Relaxed structures from a DFT study of these cases:
- a Ga vacancy with added 2 H near the interface of SiO2 on the polar faces of GaN
- a Ga vacancy near the interface of SiO2 on the polar faces of GaN

They can include metastable forms and reference structures, such as a clean host or a free molecule. Learned potentials proposed many of the starting structures, and made any amorphous part.

A periodic cell (Ga78H8N75O73Si33, charge +3), relaxed in r2SCAN:
267
Lattice="11.4786 0 0 -0.4415 11.4701 0 0.483 -0.349 25.1699" pbc="T T T"
N 2.297 8.856 0.427
N 8.453 7.214 0.51
N 4.591 11.124 0.6
N 9.375 4.194 0.701
N 6.245 4.898 0.741
N 3.22 5.742 0.711
N 0.111 6.489 0.705
N 5.404 8.023 0.677
N 1.885 0.469 0.843
N 1.004 3.479 0.847
N 10.704 9.57 0.825
N 7.717 10.366 0.844
N 10.311 1.197 0.905
N 7.193 1.94 0.89
N 4.102 2.731 0.951
Ga 1.871 7.072 1.245
Ga 10.247 7.743 1.241
Ga 4.065 9.356 1.201
Ga 3.713 0.89 1.337
Ga 8.013 5.447 1.261
Ga 7.192 8.559 1.313
Ga 1.023 10.096 1.306
Ga 6.757 0.126 1.374
Ga 8.974 2.443 1.427
Ga 2.756 4.006 1.426
Ga 11.117 4.751 1.35
Ga 4.991 6.22 1.364
Ga 0.562 1.713 1.488
Ga 5.873 3.198 1.508
Ga 9.451 10.897 1.484
N 1.888 7.053 3.24
N 10.244 7.784 3.242
N 4.083 9.328 3.211
N 6.746 0.134 3.337
N 3.671 0.901 3.325
N 11.14 4.733 3.321
N 8.053 5.504 3.256
N 4.977 6.266 3.312
N 7.182 8.547 3.276
N 1.014 10.079 3.278
N 0.577 1.686 3.419
N 8.947 2.447 3.388
N 5.86 3.201 3.427
N 2.759 3.983 3.365
N 9.415 10.856 3.415
Ga 3.203 5.777 3.932
Ga 0.112 6.532 3.895
Ga 8.501 7.27 3.927
Ga 5.405 8.062 3.908
Ga 2.342 8.82 3.917
Ga 10.737 9.546 3.94
Ga 4.541 11.088 3.945
Ga 1.908 0.382 3.958
Ga 10.283 1.178 4.02
Ga 7.185 1.91 4.001
Ga 4.079 2.686 3.994
Ga 0.993 3.482 3.989
Ga 9.37 4.249 3.958
Ga 6.311 5.003 3.969
Ga 7.632 10.328 3.956
N 1.888 0.387 5.919
N 7.167 1.928 5.943
N 0.987 3.468 5.933
N 9.36 4.255 5.92
N 6.294 5.011 5.922
N 3.209 5.766 5.889
N 0.113 6.528 5.882
N 8.493 7.285 5.897
N 5.411 8.059 5.894
N 2.333 8.83 5.884
N 10.737 9.563 5.901
N 7.629 10.337 5.915
N 4.541 11.105 5.909
N 10.279 1.173 5.97
N 4.07 2.702 5.952
Ga 8.93 2.46 6.54
Ga 11.137 4.739 6.529
Ga 4.966 6.279 6.534
Ga 1.89 7.046 6.496
Ga 10.255 7.8 6.537
Ga 7.175 8.564 6.537
Ga 9.405 10.831 6.545
Ga 6.747 0.14 6.565
Ga 3.645 0.897 6.555
Ga 0.586 1.676 6.567
Ga 5.85 3.225 6.556
Ga 2.741 3.995 6.551
Ga 8.039 5.521 6.593
Ga 4.097 9.327 6.578
Ga 1.006 10.087 6.574
N 1.91 7.042 8.443
N 6.765 0.149 8.523
N 3.636 0.915 8.507
N 0.602 1.668 8.527
N 8.916 2.459 8.47
N 5.838 3.238 8.508
N 2.7 4.001 8.509
N 11.133 4.716 8.486
N 4.934 6.185 8.502
N 10.244 7.8 8.5
N 7.267 8.604 8.5
N 4.026 9.411 8.493
N 9.437 10.821 8.495
N 8.017 5.517 8.564
N 0.996 10.096 8.553
H 5.077 7.128 8.865
H 6.33 8.434 8.868
Ga 10.268 1.176 9.029
Ga 0.138 6.524 9.001
Ga 7.16 1.951 9.143
Ga 4.054 2.724 9.072
Ga 9.362 4.221 9.141
Ga 2.343 8.801 9.135
Ga 4.55 11.126 9.136
Ga 1.908 0.395 9.241
Ga 0.962 3.447 9.201
Ga 3.167 5.752 9.185
Ga 8.502 7.277 9.231
Ga 10.736 9.544 9.226
Ga 7.686 10.383 9.191
Ga 6.269 4.978 9.272
N 10.228 1.183 10.902
N 0.224 6.524 10.876
N 3.981 2.757 10.958
N 7.124 1.95 11.087
N 9.356 4.208 11.075
N 3.223 5.758 11.133
N 2.383 8.801 11.082
N 7.741 10.36 11.131
N 4.54 11.144 11.103
N 0.892 3.427 11.236
N 8.511 7.271 11.192
N 1.928 0.408 11.29
N 6.214 4.944 11.267
N 10.79 9.487 11.258
N 5.492 8.043 11.54
Ga 4.169 9.312 11.467
Ga 11.096 4.843 11.635
Ga 6.79 0.154 11.72
Ga 0.421 1.555 11.746
Ga 8.916 2.416 11.685
Ga 1.899 7.026 11.734
Ga 10.343 7.604 11.706
Ga 9.532 10.909 11.71
Ga 3.754 1.031 11.757
Ga 5.721 3.109 11.755
Ga 2.714 3.98 11.788
Ga 8.012 5.453 11.79
Ga 7.272 8.617 11.942
Ga 1.099 10.039 11.922
Ga 4.934 6.263 12.012
O 10.65 6.063 13.071
O 10.964 0.344 13.198
O 4.888 2.026 13.203
H 2.728 3.944 13.329
H 1.689 6.963 13.277
O 8.938 1.996 13.442
O 6.227 11.281 13.455
O 8.202 5.3 13.566
O 7.501 8.96 13.725
O 1.453 9.751 13.66
O 4.799 6.26 13.841
Si 9.828 0.947 14.282
Si 9.616 5.584 14.269
Si 7.102 10.366 14.45
Si 4.966 2.412 14.818
O 3.128 8.025 14.83
O 8.513 11.143 14.783
O 6.066 3.62 14.87
Si 2.377 9.468 14.939
O 10.171 4.249 14.955
O 3.561 10.589 14.952
Si 3.905 6.636 15.14
O 3.505 2.907 15.306
O 2.768 5.458 15.279
O 9.626 6.833 15.287
O 10.581 1.687 15.492
O 5.415 1.173 15.735
O 0.983 3.47 15.71
O 6.107 10.229 15.729
Si 2.484 3.996 15.939
Si 10.889 3.21 15.966
O 7.357 5.853 16.017
Si 4.73 11.053 15.989
Si 6.776 4.319 16.164
O 1.537 9.519 16.299
Si 8.51 6.949 16.447
O 4.726 6.777 16.557
O 7.906 3.307 16.704
O 8.179 8.527 16.651
O 10.5 9.859 16.851
O 5.609 4.45 17.287
O 10.342 3.373 17.491
O 2.661 4.144 17.509
Si 0.488 9.569 17.509
Si 9.02 9.647 17.492
O 4.21 10.782 17.49
O 8.113 10.975 17.677
Si 5.262 5.931 17.874
O 9.106 6.467 17.87
Si 8.808 3.21 18.062
O 0.514 8.146 18.299
O 0.916 10.768 18.528
O 6.596 6.439 18.68
O 8.566 1.82 18.827
Si 2.747 4.876 18.933
O 4.067 5.821 18.949
Si 4.871 -0.18 19.015
Si 8.005 0.317 18.987
O 9.367 9.183 19.012
O 6.411 0.276 19.123
O 8.332 4.365 19.104
Si 8.127 5.974 19.07
O 1.454 5.799 19.213
O 3.978 1.155 19.264
Si 0.982 7.297 19.6
Si 1.177 -0.148 20.048
O 2.892 3.649 19.952
O 4.029 10.061 20.024
O 1.61 1.4 20.246
Si 3.089 2.086 20.255
O 2.257 8.053 20.252
O 8.131 11.074 20.336
Si 9.413 10.097 20.358
O 8.589 6.623 20.468
O 10.683 11.088 20.479
O 11.229 7.138 20.66
Si 2.858 9.388 20.934
O 1.679 10.487 21.062
Si 9.765 7.369 21.295
O 9.461 8.952 21.487
O 3.896 2.16 21.66
O 5.443 0.083 22.308
O 3.245 8.967 22.474
Si 4.801 1.48 22.774
O 9.675 6.759 22.83
O 5.715 8.96 23.396
O 5.996 2.281 23.546
O 4.925 4.465 23.491
O 11.077 4.562 23.537
O 1.131 7.631 23.49
O 9.752 2.214 23.641
O 8.38 4.426 23.621
O 2.324 5.018 23.563
O 1.126 1.204 23.736
O 6.974 6.547 23.653
O 7.784 -0.24 23.812
O 4.286 6.891 23.776
O 8.291 8.633 23.836
Si 2.275 8.705 23.764
O 9.915 10.646 23.834
Ga 5.6 10.694 23.784
O 3.719 0.954 23.924
Ga 0.756 5.889 23.897
Si 8.533 7.049 23.931
O 1.588 10.185 23.884
Si 9.797 3.761 24.04
Ga 6.626 4.069 23.951
Ga 10.859 0.89 24.079
Si 3.768 5.376 24.083
Si 5.738 7.556 24.071
Si 2.299 0.261 24.247
Si 8.443 10.168 24.238
H 7.668 1.556 25.034
H 1.494 3.079 24.992
H 11.134 9.343 24.978
H 4.666 2.408 25.105

A periodic cell (Ga78H8N75O73Si33, charge +3), relaxed in r2SCAN:
267
Lattice="11.4786 0 0 -0.4415 11.4701 0 0.483 -0.349 25.1699" pbc="T T T"
N 2.283 8.863 0.411
N 8.457 7.21 0.497
N 4.587 11.143 0.579
N 9.374 4.197 0.689
N 6.246 4.891 0.728
N 3.209 5.742 0.698
N 0.109 6.491 0.691
N 5.402 8.023 0.691
N 1.878 0.477 0.828
N 0.998 3.484 0.837
N 10.696 9.574 0.808
N 7.718 10.381 0.826
N 10.308 1.205 0.887
N 7.191 1.946 0.877
N 4.097 2.742 0.94
Ga 4.04 9.384 1.133
Ga 8.012 5.443 1.249
Ga 1.864 7.074 1.231
Ga 10.253 7.746 1.228
Ga 3.701 0.906 1.319
Ga 11.113 4.755 1.342
Ga 4.982 6.188 1.322
Ga 7.223 8.573 1.256
Ga 1.01 10.109 1.29
Ga 6.754 0.137 1.353
Ga 8.973 2.447 1.416
Ga 2.745 4.007 1.419
Ga 0.555 1.719 1.479
Ga 5.869 3.195 1.501
Ga 9.454 10.91 1.469
N 8.048 5.504 3.245
N 1.885 7.056 3.227
N 10.243 7.788 3.228
N 4.058 9.356 3.191
N 6.743 0.143 3.315
N 3.66 0.915 3.308
N 11.136 4.737 3.312
N 4.971 6.263 3.311
N 7.194 8.558 3.26
N 1.003 10.089 3.261
N 0.573 1.692 3.409
N 8.943 2.451 3.378
N 5.855 3.207 3.422
N 2.755 3.993 3.358
N 9.412 10.862 3.398
Ga 5.396 8.079 3.559
Ga 1.9 0.391 3.948
Ga 3.184 5.782 3.934
Ga 0.106 6.533 3.888
Ga 8.51 7.258 3.911
Ga 2.31 8.823 3.895
Ga 10.727 9.553 3.929
Ga 7.63 10.355 3.939
Ga 4.537 11.126 3.923
Ga 10.28 1.185 4.01
Ga 7.183 1.918 3.993
Ga 4.071 2.697 3.987
Ga 0.987 3.486 3.983
Ga 9.369 4.249 3.953
Ga 6.319 4.998 3.969
N 1.885 0.387 5.913
N 7.168 1.921 5.936
N 4.067 2.714 5.947
N 0.985 3.468 5.926
N 9.359 4.253 5.915
N 6.3 4.999 5.92
N 3.208 5.765 5.888
N 0.123 6.522 5.875
N 8.518 7.263 5.872
N 2.301 8.829 5.854
N 10.724 9.56 5.893
N 7.637 10.358 5.888
N 4.537 11.139 5.878
N 10.28 1.176 5.962
N 5.418 8.073 6.338
Ga 8.931 2.458 6.537
Ga 11.135 4.734 6.528
Ga 1.893 7.044 6.503
Ga 10.274 7.79 6.536
Ga 3.986 9.433 6.548
Ga 9.411 10.842 6.542
Ga 6.747 0.137 6.561
Ga 3.635 0.92 6.551
Ga 0.583 1.677 6.563
Ga 5.854 3.206 6.558
Ga 2.729 3.991 6.559
Ga 8.044 5.512 6.602
Ga 4.951 6.186 6.58
Ga 7.319 8.595 6.564
Ga 0.981 10.093 6.569
H 5.427 8.17 7.37
N 1.914 7.031 8.444
N 6.764 0.132 8.52
N 3.63 0.916 8.505
N 0.602 1.659 8.523
N 8.917 2.448 8.468
N 5.842 3.21 8.509
N 2.7 3.997 8.511
N 11.134 4.703 8.483
N 10.247 7.781 8.5
N 7.393 8.61 8.475
N 3.955 9.47 8.462
N 9.442 10.818 8.496
N 8.017 5.496 8.569
N 4.942 6.135 8.55
N 0.985 10.086 8.552
H 5.176 7.066 8.907
Ga 10.264 1.173 9.033
Ga 0.145 6.499 9.012
Ga 7.166 1.931 9.147
Ga 4.052 2.724 9.084
Ga 9.365 4.208 9.146
Ga 4.55 11.131 9.147
Ga 1.905 0.387 9.241
Ga 0.964 3.437 9.207
Ga 3.168 5.74 9.224
Ga 2.327 8.784 9.156
Ga 10.722 9.527 9.23
Ga 7.662 10.334 9.203
Ga 6.281 4.935 9.296
Ga 8.475 7.259 9.252
N 10.231 1.171 10.906
N 0.23 6.51 10.88
N 3.988 2.743 10.966
N 7.129 1.934 11.092
N 9.358 4.194 11.081
N 2.389 8.78 11.096
N 7.743 10.348 11.142
N 4.544 11.129 11.113
N 0.896 3.414 11.232
N 3.226 5.741 11.156
N 8.512 7.25 11.209
N 1.93 0.394 11.288
N 6.22 4.921 11.288
N 10.791 9.47 11.259
Ga 4.169 9.3 11.487
Ga 11.1 4.828 11.638
N 5.492 8.027 11.596
Ga 6.796 0.141 11.73
Ga 0.425 1.545 11.746
Ga 8.92 2.403 11.692
Ga 10.346 7.584 11.713
Ga 9.535 10.896 11.715
Ga 3.755 1.02 11.764
Ga 5.723 3.088 11.769
Ga 2.711 3.961 11.815
Ga 8.017 5.433 11.809
Ga 1.897 7.008 11.772
Ga 1.101 10.027 11.926
Ga 4.933 6.236 12.031
Ga 7.279 8.603 11.954
O 10.647 6.05 13.073
O 10.967 0.328 13.201
O 4.893 2.015 13.217
H 2.724 3.898 13.347
H 1.679 6.92 13.302
O 8.946 1.985 13.448
O 6.235 11.267 13.465
O 8.209 5.276 13.584
O 7.518 8.954 13.737
O 1.467 9.751 13.662
O 4.803 6.257 13.863
Si 9.838 0.938 14.289
Si 9.625 5.572 14.278
Si 7.113 10.357 14.464
Si 4.977 2.407 14.83
O 3.137 8.03 14.849
O 8.52 11.138 14.798
O 6.073 3.619 14.874
Si 2.387 9.473 14.945
O 10.19 4.242 14.963
O 3.573 10.592 14.952
Si 3.91 6.641 15.164
O 3.522 2.897 15.332
O 2.785 5.454 15.303
O 9.632 6.826 15.29
O 10.596 1.679 15.495
O 5.44 1.169 15.741
O 0.999 3.46 15.72
O 6.113 10.219 15.739
Si 10.905 3.201 15.973
Si 2.499 3.988 15.954
O 7.357 5.86 16.021
Si 4.74 11.052 15.994
Si 6.781 4.325 16.167
O 1.544 9.539 16.302
Si 8.516 6.95 16.448
O 4.733 6.787 16.577
O 7.916 3.318 16.706
O 8.189 8.53 16.651
O 10.503 9.87 16.849
O 5.614 4.452 17.29
O 10.352 3.364 17.496
O 2.669 4.137 17.524
Si 0.492 9.582 17.507
Si 9.026 9.653 17.492
O 4.21 10.788 17.492
O 8.114 10.977 17.678
Si 5.267 5.931 17.885
O 9.111 6.468 17.871
Si 8.817 3.211 18.064
O 0.519 8.157 18.294
O 0.913 10.782 18.528
O 6.602 6.437 18.69
O 8.568 1.822 18.828
Si 2.749 4.878 18.942
Si 4.871 -0.173 19.017
Si 8.005 0.32 18.987
O 4.075 5.816 18.963
O 9.375 9.189 19.012
O 6.411 0.282 19.123
O 8.346 4.365 19.108
Si 8.134 5.973 19.071
O 1.456 5.806 19.205
O 3.977 1.162 19.27
Si 0.988 7.305 19.591
O 2.88 3.656 19.966
O 4.032 10.063 20.019
Si 1.178 -0.142 20.051
O 2.265 8.054 20.244
O 1.614 1.404 20.26
Si 3.091 2.093 20.264
O 8.131 11.076 20.337
Si 9.416 10.104 20.358
O 8.596 6.626 20.467
O 10.683 11.096 20.484
O 11.235 7.149 20.654
Si 2.862 9.39 20.927
O 1.678 10.484 21.058
Si 9.771 7.377 21.287
O 9.46 8.957 21.486
O 3.907 2.179 21.662
O 5.421 0.08 22.288
O 3.244 8.966 22.468
Si 4.808 1.484 22.769
O 9.681 6.761 22.821
O 5.713 8.969 23.419
O 6.014 2.264 23.546
O 4.921 4.463 23.489
O 11.073 4.565 23.525
O 2.319 5.032 23.544
O 1.115 7.641 23.481
O 9.743 2.221 23.624
O 8.374 4.438 23.619
O 6.972 6.556 23.649
O 1.123 1.216 23.719
Si 2.26 8.714 23.745
O 7.79 -0.236 23.787
O 4.285 6.897 23.781
O 8.298 8.631 23.841
Ga 5.605 10.714 23.756
O 9.919 10.652 23.813
O 3.718 0.965 23.919
Ga 6.62 4.041 23.932
Ga 0.749 5.896 23.882
Si 8.535 7.043 23.917
O 1.582 10.197 23.869
Si 9.792 3.766 24.028
Ga 10.856 0.9 24.063
Si 3.765 5.377 24.065
Si 5.735 7.557 24.068
Si 2.295 0.274 24.231
Si 8.449 10.175 24.215
H 7.663 1.57 25.02
H 1.488 3.083 24.982
H 11.124 9.348 24.961
H 4.661 2.426 25.095

A periodic cell (Ga78H8N75O73Si33, net moment 1 μB), relaxed in r2SCAN:
267
Lattice="11.4786 0 0 -0.4415 11.4701 0 0.483 -0.349 25.1699" pbc="T T T"
N 2.298 8.858 0.424
N 8.456 7.213 0.502
N 4.59 11.123 0.593
N 9.377 4.191 0.689
N 6.245 4.891 0.735
N 3.218 5.743 0.706
N 0.112 6.489 0.705
N 5.407 8.021 0.675
N 1.884 0.471 0.839
N 1.004 3.478 0.839
N 10.707 9.573 0.815
N 7.718 10.365 0.834
N 10.311 1.199 0.897
N 7.193 1.935 0.886
N 4.105 2.732 0.956
Ga 10.251 7.745 1.244
Ga 4.067 9.357 1.208
Ga 3.714 0.892 1.344
Ga 8.011 5.441 1.256
Ga 1.874 7.072 1.254
Ga 7.194 8.559 1.316
Ga 1.026 10.099 1.312
Ga 6.753 0.124 1.375
Ga 8.973 2.441 1.429
Ga 2.757 4.004 1.425
Ga 11.117 4.749 1.354
Ga 4.993 6.212 1.36
Ga 0.56 1.713 1.494
Ga 5.875 3.195 1.514
Ga 9.453 10.899 1.483
N 8.055 5.502 3.243
N 1.889 7.056 3.235
N 10.246 7.784 3.232
N 4.084 9.326 3.206
N 6.745 0.131 3.333
N 3.673 0.898 3.324
N 11.14 4.731 3.312
N 4.98 6.264 3.301
N 7.184 8.545 3.269
N 1.017 10.078 3.272
N 0.578 1.686 3.414
N 8.946 2.445 3.382
N 5.861 3.198 3.427
N 2.759 3.983 3.357
N 9.416 10.855 3.405
Ga 3.204 5.778 3.929
Ga 0.114 6.531 3.896
Ga 8.503 7.266 3.919
Ga 5.403 8.061 3.908
Ga 2.344 8.823 3.926
Ga 10.738 9.548 3.939
Ga 1.907 0.383 3.959
Ga 10.283 1.178 4.018
Ga 7.183 1.909 4.002
Ga 4.077 2.687 3.995
Ga 0.994 3.482 3.991
Ga 9.369 4.247 3.957
Ga 6.311 5.003 3.963
Ga 7.632 10.329 3.951
Ga 4.537 11.084 3.956
N 1.89 0.383 5.913
N 7.168 1.923 5.94
N 4.071 2.701 5.948
N 0.992 3.467 5.924
N 9.363 4.249 5.911
N 6.302 5.005 5.909
N 3.215 5.766 5.872
N 0.117 6.525 5.87
N 8.503 7.276 5.883
N 5.42 8.059 5.882
N 2.347 8.828 5.882
N 10.74 9.559 5.893
N 7.634 10.335 5.904
N 4.542 11.091 5.914
N 10.281 1.168 5.965
Ga 8.933 2.455 6.534
Ga 5.851 3.225 6.55
Ga 11.141 4.735 6.525
Ga 4.975 6.286 6.522
Ga 1.9 7.042 6.494
Ga 10.264 7.793 6.53
Ga 7.188 8.555 6.511
Ga 9.41 10.823 6.537
Ga 6.748 0.132 6.556
Ga 3.65 0.893 6.551
Ga 0.592 1.674 6.559
Ga 2.745 4.002 6.552
Ga 8.044 5.513 6.584
Ga 4.107 9.311 6.62
Ga 1.014 10.079 6.568
N 4.927 6.072 8.449
N 1.908 7.04 8.423
N 6.761 0.143 8.515
N 3.636 0.917 8.502
N 0.599 1.666 8.518
N 8.915 2.453 8.464
N 5.839 3.231 8.505
N 2.703 4.01 8.499
N 11.13 4.714 8.472
N 10.238 7.795 8.49
N 7.248 8.583 8.479
N 4.083 9.345 8.538
N 0.99 10.089 8.543
N 9.423 10.811 8.491
N 8.024 5.508 8.559
H 6.268 8.404 8.72
Ga 10.264 1.171 9.011
Ga 0.145 6.522 8.996
Ga 7.16 1.942 9.13
Ga 4.039 2.731 9.063
Ga 9.369 4.216 9.129
Ga 2.352 8.797 9.106
Ga 4.535 11.105 9.092
Ga 1.905 0.386 9.21
Ga 0.963 3.454 9.182
Ga 3.176 5.782 9.194
Ga 8.498 7.272 9.208
Ga 10.737 9.541 9.202
Ga 7.668 10.365 9.17
Ga 6.281 4.976 9.27
H 5.584 7.83 10.439
N 10.229 1.175 10.891
N 0.223 6.51 10.864
N 3.983 2.751 10.951
N 7.125 1.942 11.08
N 9.351 4.2 11.07
N 3.228 5.759 11.119
N 2.362 8.78 11.067
N 7.738 10.35 11.121
N 4.542 11.142 11.092
N 0.894 3.421 11.209
N 8.506 7.262 11.186
N 10.789 9.478 11.25
N 1.925 0.394 11.277
N 6.213 4.943 11.277
N 5.504 8.007 11.446
Ga 4.123 9.324 11.357
Ga 11.102 4.835 11.606
Ga 6.793 0.144 11.702
Ga 3.744 1.026 11.719
Ga 0.433 1.562 11.7
Ga 8.92 2.407 11.666
Ga 5.718 3.095 11.734
Ga 10.356 7.588 11.67
Ga 9.541 10.902 11.683
Ga 2.709 3.983 11.796
Ga 8.019 5.438 11.786
Ga 1.891 6.999 11.787
Ga 1.104 10.02 11.908
Ga 7.324 8.62 11.956
Ga 4.892 6.195 12.056
O 10.631 6.038 13.059
O 10.953 0.323 13.191
O 4.893 2.043 13.21
H 2.722 3.944 13.323
H 1.677 6.936 13.296
O 6.662 -0.171 13.446
O 8.946 2.006 13.435
O 8.185 5.307 13.575
O 7.461 8.951 13.736
O 1.474 9.759 13.657
O 4.799 6.302 13.868
Si 9.827 0.941 14.262
Si 9.61 5.582 14.255
Si 7.087 10.373 14.432
Si 4.966 2.43 14.812
O 8.498 11.151 14.784
O 6.071 3.637 14.877
O 3.178 8.079 14.913
Si 2.391 9.494 14.941
O 10.148 4.257 14.981
O 3.546 10.648 14.961
Si 3.915 6.664 15.172
O 3.516 2.93 15.325
O 9.625 6.834 15.281
O 2.78 5.5 15.377
O 10.592 1.687 15.473
O 5.43 1.205 15.747
O 0.985 3.497 15.713
O 6.101 10.249 15.726
Si 10.896 3.208 15.953
Si 2.495 4.017 15.957
O 7.365 5.851 16.036
Si 4.732 11.086 15.982
Si 6.78 4.32 16.169
O 1.532 9.564 16.297
Si 8.518 6.949 16.443
O 4.767 6.791 16.585
O 7.91 3.304 16.712
O 8.183 8.526 16.662
O 10.497 9.877 16.858
O 5.625 4.442 17.306
O 10.352 3.347 17.49
O 2.657 4.072 17.542
Si 0.493 9.596 17.506
Si 9.018 9.654 17.492
O 4.22 10.81 17.491
O 8.105 10.977 17.687
Si 5.269 5.925 17.884
O 9.116 6.469 17.868
Si 8.819 3.203 18.06
O 0.521 8.173 18.302
O 0.912 10.8 18.527
O 6.604 6.426 18.704
O 8.565 1.819 18.837
Si 2.745 4.851 18.937
Si 4.865 -0.17 19.021
Si 8.001 0.316 18.999
O 4.071 5.792 18.954
O 9.368 9.192 19.012
O 6.41 0.278 19.146
O 8.36 4.363 19.105
Si 8.142 5.972 19.07
O 1.455 5.799 19.175
O 3.98 1.169 19.274
Si 0.996 7.297 19.584
O 2.866 3.655 19.995
O 4.013 10.057 20.004
Si 1.187 -0.148 20.061
O 2.284 8.029 20.229
O 1.644 1.386 20.304
Si 3.117 2.096 20.299
O 8.135 11.071 20.343
Si 9.425 10.103 20.36
O 8.61 6.627 20.461
O 10.681 11.111 20.47
O 11.244 7.132 20.648
Si 2.866 9.366 20.934
O 1.655 10.433 21.051
Si 9.784 7.366 21.299
O 9.494 8.953 21.479
O 3.97 2.191 21.664
O 5.353 0.033 22.323
O 3.247 8.928 22.459
Si 4.84 1.472 22.8
O 9.674 6.755 22.822
O 5.735 8.957 23.39
O 4.92 4.464 23.497
O 11.066 4.585 23.527
O 2.327 5.044 23.547
O 1.121 7.649 23.496
O 6.055 2.233 23.567
O 9.777 2.226 23.605
O 8.366 4.415 23.62
O 6.979 6.562 23.643
O 1.122 1.192 23.719
O 7.789 -0.247 23.791
O 4.281 6.907 23.787
O 8.322 8.637 23.82
Si 2.288 8.703 23.769
Ga 5.602 10.695 23.77
O 9.915 10.654 23.815
O 3.702 1.032 23.941
Ga 0.761 5.898 23.913
Si 8.533 7.051 23.932
O 1.642 10.202 23.862
Si 9.793 3.766 24.033
Ga 6.606 4.003 23.956
Ga 10.858 0.895 24.093
Si 3.777 5.381 24.078
Si 5.738 7.558 24.074
Si 2.312 0.281 24.248
Si 8.448 10.171 24.233
H 7.647 1.555 25.03
H 1.495 3.074 24.985
H 11.137 9.345 24.968
H 4.667 2.406 25.111
